Calculated properties

compound, symmetry, case, method, result
MgNi2In, P63/mmc, "(10-10) surface, 11.1 Å film", HSEsol, DOS near EF (about ±0.2 eV) 0.479 states/eV per atom
MnScSi, -, "(100)-oriented film, ~8 Å thick, indexed on the ordered crystal's axes", rVV10, DOS near EF (about ±0.2 eV) 0.974 states/eV per atom; spin polarisation of the electronic states near the Fermi level -6.30 %; largest local spin magnetic moment μ_spin 2.408 Bohr magnetons
AlAg, P4/mmm, "(100) facet, film 4.3 angstroms in thickness", HSE06, DOS near EF (about ±0.2 eV) 0.299 states/eV per atom
WNb3, R-3m, -, SCAN+rVV10, DOS near EF (about ±0.2 eV) 1.122 states/eV per atom; mean magnitude of the group velocity on the Fermi surface 5.640 10⁵ m/s
RhCaSb2, R3m, "(11-20) facet, film 6.4 angstroms in thickness", HSE06, DOS near EF (about ±0.2 eV) 0.354 states/eV per atom
Ti4FeNi, -, "(110) film, about 8 Å thick, with Cu for the outermost Fe", PBEsol, DOS near EF (about ±0.2 eV) 1.062 states/eV per atom
Rh6Ti2B, Fm-3m, "(111) facet, film 18.0 angstroms in thickness", SCAN+rVV10, DOS near EF (about ±0.2 eV) 0.693 states/eV per atom
RhLaGe2, Cmcm, "(001) facet, film 4.3 angstroms in thickness", PBEsol, DOS near EF (about ±0.2 eV) 0.854 states/eV per atom